Simulation summary

Crystal; Space group; Case; Functional; Remark; Result
Si atom at an interstitial site inside a suspended 2H-MoSe2 monolayer; -; -; rev-vdW-DF2; "the same atoms are lower as another defect; not checked against measurements"; formation energy when neutral (from diamond-structure Si) 3.22 eV
Si3N4/GaN structure with polar interfaces; -; "Si atom (bonded to 4 N at 1.65 to 1.84 Å; 5.1 Å into the amorphous Si3N4 from the interface at the Ga face (0001) of GaN) in a stack"; PBEsol ΔSCF on HSE06 geometries; "atoms' shifts narrowly missed their lab check; one small model of the interface; the frozen core made Si's shifts 12% too large in test molecules"; "Si 2p core-level shift with respect to the mean binding energy in the a-Si3N4 interior 0.27 eV; initial-state component of the silicon 2p chemical shift from the mean peak position inside the amorphous Si3N4 0.35 eV; final-state contribution to the Si 2p core-level shift relative to the mean line inside the amorphous Si3N4 -0.08 eV"
t-phase HfO2 (P42/nmc) with 18.8% In (cation-site basis) and 4.69% compensating O vacancies (O-site basis); -; stress-free, one quasi-random Hf26In6O61 cell; HSE06 on r2SCAN+rVV10 geometries; "not checked against measurements; the tetragonal cell is distorted, and is tetragonal only on average"; "highest occupied level relative to that of the polar Pca2_1 phase, aligned at the anions -0.06 eV; E_CBM − E_CBM(polar Pca21 phase), aligned at the anions 0.08 eV"
the gas-phase dissociative electron attachment e⁻ + SiCl(OH)3 → Si(OH)3⁻ + Cl; -; -; CCSD(T)//ωB97X-D3(BJ); not checked against measurements; thermodynamic threshold energy at 0 K 3.73 eV
hydrogen interstitial (H_i) in a-InGaZnO4 quenched at a rate of 3 K/ps; -; 168-atom sample no. 6; HSE06 + transition-state theory with r2SCAN prefactors; "a learned potential made the glass; the activation energy is too high, to judge by measurements"; "activation energy for defect diffusion (charge +1, 100–400 °C) 1.55 eV; log10 D0 (cm²/s), q = +1, 100–400 °C -0.7"
the aqueous oxidation of the Si-Si bond of Si(OH)2F-SiH3 (a cluster model of silicon) by H2O2; -; 3 further explicit waters, etchant at 1 mol/L, multistep oxidation; DLPNO-CCSD(T)/CBS//B3LYP-D4 plus ωB97M-V/SMD solvation; this method missed its lab check; "ΔG(separated reactants → reactant complex) at 25 °C 21.0 kJ/mol; free energy of the adduct intermediate relative to the isolated reactants at 25 °C 63.2 kJ/mol; Gibbs free energy of TS2 (Si–O formation, Si–Si and O–O cleavage, H transfer) relative to the separated reactants at 25 °C 82.8 kJ/mol; Gibbs free energy of the product complex relative to the separated reactants at 25 °C -541.9 kJ/mol"
α-cristobalite SiO2(101) with 4.9 single silanols per nm²; -; "B atom (in C6H19BHfN3O2; bonded to 2 O, and to O of the surface) of the adsorbed product of the step B-O-H* + Hf(NMe2)4 → B-O-Hf(NMe2)3* + HNMe2 (earlier: BCl3 binds at O-H and loses Cl as HCl, then H2O replaces the grafted group's Cl with OH, releasing HCl (twice)), coverage 0.61 per nm²"; r2SCAN on r2SCAN+rVV10 geometries; the product may have lower forms; ground-state q_Bader(B) 2.37 e
a free-standing (010) film of 6 cation layers cut from polar orthorhombic (Pca21) HfO2; -; polar axis c, at +1.5% biaxial strain, bare; HSE06 on r2SCAN+rVV10 geometries; "not checked against measurements; it may have no barrier to the lower form; only metastable"; "surface energy σ (mean of both faces, relative to the equally strained crystal) 1.85 J m-2; excess energy over the strain-free bulk monoclinic polymorph (P21/c) 610.8 meV per cation; size of the vacuum-level shift from one face to the other 0.00 eV"
gas-phase reaction between IrF6 and atomic H yielding IrF5 and HF by abstraction; -; -; PBE0-D3(BJ)//ωB97X-D3(BJ); "the same calculation in ωB97M-V missed its lab check on transition metals' reaction enthalpies; a ground state's spin is unsure; strong spin-orbit coupling is left out"; H(products) − H(reactants) at 298 K -221.4 kJ/mol
Cl adsorbed on clean InP(110), coverage 8.2 nm⁻²; -; 1.47 nm² cell; r2SCAN+rVV10; "a rebuilt layer, which a real surface needn't reach; from a provisional projection"; "average In-P back-bond ICOHP before surface modification (bonds that stay intact, surface In that receives 1 added Cl) -4.71 eV; post-modification mean ICOHP of surviving back bonds to P at surface In bonded to 1 added Cl -4.15 eV"
Ag; Fm-3m; (110) surface, 16.0 Å slab, relaxed in the 1×1 cell, cut between atomic planes 1.45 Å apart, for the outermost Ag atom; DFT-r2SCAN; -; "outward relaxation relative to the bulk-terminated position -0.11 angstrom; in-plane displacement from the bulk position 0.00 angstrom; q_Bader -0.01 e; shortest Ag-Ag interatomic distance 2.818 angstrom"
wet-etch step in which HF in water breaks the Si-Ge bond of the SiGe cluster model SiH(GeH3)F-GeH3; -; 3 further explicit waters, etchant at 1 mol/L, associative path; r2SCAN-D4/SMD//B3LYP-D4; "this method missed its lab check; the change with temperature is unreliable; ωB97M-V's barriers for Ge and SiGe are far above those from measured etch rates"; decadic logarithm of the Eyring–Polanyi rate per bond in s⁻¹ at 80 °C with etchant at 1 mol dm⁻³ -0.5